DFT results

Os3Sn15O14 [Cm], neutral Cu interstitial defect (Cu_i), 32-atom cell, from the pure elements; r²SCAN+D3(BJ)-ATM (remark: doubtful: it includes the strain energy of another functional's geometry); formation energy 2.6 eV
ordered Ge0.1Si0.9 [Cm], neutral missing Si atom (VSi) (site 8 of 9), 30-atom cell, Ge-rich; DFT (PBE) (remark: doubtful); formation energy 3.5 eV
ordered Hf0.25Zr0.5Ti0.25O2 [I-4], neutral native Zr interstitial (Zr_i), 24-atom cell, from the pure elements; RPBE (remark: doubtful: it includes the strain energy of another functional's geometry); formation energy 2.8 eV
FeNiSb2S2 [Pm], neutral Fe vacancy, 24-atom cell, from the pure elements; PET-OMat-S (machine-learned potential); formation energy 0.9 eV
ordered AlP0.25Sb0.25As0.5 [I-4], neutral missing As atom (VAs) (site 2 of 2), 32-atom cell, from the pure elements; SevenNet-0 (machine-learned potential); formation energy 3.0 eV
ScGe2SbTe5 [P3m1], neutral missing Te atom (VTe) (next to 3 Sb), 36-atom cell, from the pure elements; rev-vdW-DF2 (remark: doubtful); formation energy 1.7 eV
rutile (TiO2), neutral missing Ti atom (VTi), 24-atom cell, O-rich; MACE-MPA-0 (machine-learned potential) (remark: doubtful); formation energy 4.6 eV
Li4Mg2SiSn [Cmm2], neutral Mg-on-Li antisite (site 1 of 5), 32-atom cell, from the pure elements; PBE+D3(BJ) (remark: doubtful: it includes the strain energy of another functional's geometry); formation energy 0.9 eV
In2Ga2AsSb3 [P1], neutral In-on-Ga antisite (next to 1 As and 3 Sb), 32-atom cell, from the pure elements; DFT (PBEsol); formation energy 0.1 eV
hcp Pd [P63/mmc], neutral B interstitial defect (B_i), 36-atom cell, from the pure elements; TPSS (remark: doubtful: it includes the strain energy of another functional's geometry); formation energy -0.7 eV
MnZn [Pm-3m], neutral antisite Mn on the Zn sublattice (MnZn), 32-atom cell, Mn-rich; DFT (PBEsol); formation energy 0.7 eV
Mg2Pb [P-3m1], neutral native Mg interstitial (Mg_i), 27-atom cell, Mg-rich; PET-MAD-S 1.6 (machine-learned potential); formation energy 0.7 eV
BaTiO3 [Pm], neutral Ba vacancy, 30-atom cell, from the pure elements; MACE-MPA-0 (machine-learned potential); formation energy 8.3 eV
FeAs2 [Pnnm], neutral Fe vacancy, 24-atom cell, As-rich; PET-OMat-S (machine-learned potential); formation energy 1.3 eV
AuInGa [F-43m], neutral antisite Ga on the In sublattice (GaIn), 24-atom cell, from the pure elements; DFT (PBEsol); formation energy 0.0 eV
NiSbSe [P213], neutral antisite Se on the Ni sublattice (SeNi), 24-atom cell, from the pure elements; DFT (PBEsol); formation energy 1.9 eV